Simulation summary

compound & space group & system & functional & remark & result \\
\hline
EtOH adsorbed on β-Si3N4(0001) with 6.0 Cl and 6.0 NH per nm² & - & 0.67 intact molecules per nm² & ωB97M-V//r2SCAN+rVV10 & not checked against measurements; at best metastable, as a reacted form is lower in r2SCAN+rVV10 & adsorption energy, defined as E(adsorbate/surface) − E(surface) − E(free adsorbate) -0.29 eV \\
amorphous SiO2 with 1.4 free OH per nm² & - & etch step (*O)2SiF2 + Cl2(g) → (*O)SiClF2 + *OCl (Cl2 breaking the Si-O back bond; once the site has reacted with 1 HF), at the Si that starts bonded to F at 1.58, F at 1.58, O at 1.59 and O at 1.61 Å, whose 1.61 Å bond breaks, 1.45 nm² cell & r2SCAN+rVV10 & one patch of a glass that a learned potential made; one site of one small amorphous model; other bonds change too; the surface is metastable, as it has a lower form & bond length d_Si–Cl in the product for the bond formed in the reaction 2.02 Å; bond length d_O–Cl in the product for the bond formed in the reaction 1.70 Å \\
3C-silicon carbide & F$\bar{4}$3m, No. 216 & Al–C defect pair (Al$_{\mathrm{Si}}$–C$_{\mathrm{Si}}$), 3C polytype, charge -1, Cs symmetry, local vibrational mode: the highest of 4, mostly of atoms other than the defect's C, in a phonon gap & DFT-r2SCAN & - & fraction of the mode's kinetic energy on one C atom 1.64 Å from the defect C atom 0.29; kinetic-energy fraction of the mode carried by the higher-contributing of 2 C atoms 1.70 Å from the defect's C 0.15; fraction of the mode's kinetic energy on one C atom 1.68 Å from the defect C atom 0.11; kinetic energy fraction of the mode localized on a C atom near the defect 0.07; kinetic energy distribution (KED) fraction of the mode for C at 1.70 Å from the defect C (lower-share atom of 2) 0.04; kinetic energy fraction of the mode localized on an Al atom near the defect 0.02 \\
amorphous In-Ga-Zn oxide (In:Ga:Zn = 3:2:1) & - & O atom (bonded to 2 In and 2 Ga; 3.41 Å from the defect) at interstitial H (charge -1; as H on metal; nearest metals Zn at 1.7 Å, Zn at 1.8 Å, Ga at 3.1 Å, Zn at 3.1 Å and Ga at 3.2 Å) & HSE06 on r2SCAN geometries & such values missed their lab check; a learned potential made the glass; usually not the lowest form at this charge & ¹⁷O quadrupole coupling C_Q (eQV_zz/h) 3.60 MHz \\